DFT results

amorphous InZnO_x (In/Zn = 2/1), In atom (bonded to 6 O; to 5 O without the defect; 2.77 Å from the defect) at interstitial H (charge -1; as a hydroxyl; nearest metals Zn at 2.5 Å, Zn at 2.6 Å, In at 2.7 Å, In at 2.8 Å and In at 2.9 Å) by HSE06 on r2SCAN geometries (remark: such values missed their lab check, which had only other elements; a learned potential made the glass; metals trap two of the electrons, and in HSE06 such forms are almost never as stable as charge +1; includes a lasting rearrangement of the glass; the sign means little, as η is near 1) → quadrupole coupling C_Q of ¹¹⁵In -199 MHz
amorphous InGaO_x (In/Ga = 1/1), In atom (with a share of the trapped electrons; neighbours O at 2.13, 2.14, 2.24 and 2.35 Å; nearest metal In at 2.79 Å; 2.84 Å from the defect) at interstitial H (charge -1; as a hydroxyl; nearest metals Ga at 2.6 Å, In at 2.7 Å, In at 2.9 Å, In at 2.9 Å and Ga at 2.9 Å) by DFT-r2SCAN (remark: such values missed their lab check, which had only other elements; a learned potential made the glass; metals trap two of the electrons, and in HSE06 such forms are almost never as stable as charge +1) → quadrupole coupling C_Q of ¹¹⁵In -249 MHz, field-gradient asymmetry η 0.50